r²SCAN+rVV10 shifted to the HSE06 gap run on Cl4KSb (space group C2/c) finished: refractive index along the b axis at 589 nm = 1.86, n(589 nm) nearly ⊥ ab = 1.95, n (λ = 589 nm, E at 5° to a) = 2.06
r²SCAN+rVV10 run on AcH2IO2 (space group P21/m) finished: hole effective mass along [100] = 0.81 m_e, effective mass of holes in the b direction = 1.2 m_e, effective mass of holes along c* = 12 m_e
r²SCAN shifted to the HSE06 gap run on CuCrZrS4 (space group Cm) finished: n(0) = 3.04, ε∞ = 9.23, optical constant n at 589 nm = 3.68, optical birefringence (λ → ∞) = 0.221, optical anisotropy Δn (589 nm) = 0.231, photon energy hν at the 1 per micron onset of direct absorption = 1.69 eV
r²SCAN+rVV10 run on C8H2CdCl2O4 (space group P21/c) finished: per-atom electron population of the occupied O(2p) states = 4.8, normalized first moment of the occupied O 2p projected density of states about the VBM = -3.41 eV, per-atom electron population of the occupied Cl(3p) states = 5.0, normalized first moment of the occupied Cl 3p projected density of states about the VBM = -2.84 eV
DFT-r2SCAN run on Ta5Mn4Pd intermetallic (space group P4/mmm) finished: N(EF) = 0.32 per eV per atom
r²SCAN+rVV10 run on CaCd2Cl6 (calcium cadmium chloride) (space group R3) finished: average QTAIM atomic volume of Ca = 13.2 Å³, average QTAIM atomic volume of Cd = 15.9 Å³, average QTAIM atomic volume of Cl = 31.0 Å³
DFT-r2SCAN run on Fe5Si3 (space group Im-3m) finished: volume magnetization μ0M = 0.56 T, Fermi-level spin polarization = 100 %; vs observed: Fe5Si3 (P63/mcm): saturation magnetisation = 0.75 T
DFT-r2SCAN run on ordered HfPdCuIn0.5Ga0.5 (space group P-4m2) finished: average QTAIM atomic volume of Hf = 13.6 Å³, average QTAIM atomic volume of Pd = 19.6 Å³, average QTAIM atomic volume of Cu = 14.8 Å³, average QTAIM atomic volume of In = 17.9 Å³, average QTAIM atomic volume of Ga = 14.9 Å³
DFT-r2SCAN run on ordered SrCu2Sb0.5As1.5 (space group P-4m2) finished: volume = 20 Å³ per atom
DFT-r2SCAN run on Hf3ZrIn2C2 (space group P3m1) finished: G = 98.5 GPa, elastic modulus (E) = 238 GPa, Poisson's ratio σ = 0.21, mass per unit volume = 10.3 g/cm³, B = 135 GPa, Ranganathan–Ostoja-Starzewski anisotropy index = 0.06
DFT-r2SCAN run on Sr2CuAuAl4 intermetallic (space group Amm2) finished: absorptive part of the interband relative permittivity at 0.5 eV = 47, absorptive part of the interband relative permittivity at 0.75 eV = 36, absorptive part of the interband relative permittivity at 1 eV = 22, absorptive part of the interband relative permittivity at 1.25 eV = 18, absorptive part of the interband relative permittivity at 1.5 eV = 16, absorptive part of the interband relative permittivity at 2 eV = 16
DFT-HSE06 run on Magnéli phase tetravanadium heptoxide finished: size of the largest magnetic moment inside any vanadium atomic sphere = 1.46 Bohr magnetons
DFT-r2SCAN run on Cd2Si(P2O7)2 (space group C2/c) finished: average QTAIM atomic volume of Cd = 14.2 Å³, average QTAIM atomic volume of Si = 2.7 Å³, average QTAIM atomic volume of P = 2.8 Å³, average QTAIM atomic volume of O = 16.3 Å³
DFT-r2SCAN run on Mn2FeRh3 intermetallic (space group P4/mmm) finished: minimum iron–rhodium bond distance d_min = 2.58 Å, minimum manganese–rhodium bond distance d_min = 2.61 Å
r²SCAN+rVV10 shifted to the HSE06 gap run on GaITe (space group Pmn21) finished: calculated offset of the absorption onset above the band gap = 0.31 eV, photon energy hν at the 10 per micron onset of direct absorption = 2.95 eV, direct contribution to the absorption coefficient at 589 nm = 0.00 per μm, ideal PCE at 0.5 μm absorber thickness (direct transitions only) = 9.5 %
DFT-HSE06 run on BaBiNbO6Sr (space group P222) finished: calculated bandgap energy = 3.4 eV